Compound & Method & Interface energy [J/m²] \\
\hline
ScNi2Ga on 3C-SiC(110) & r2SCAN & 1.66 \\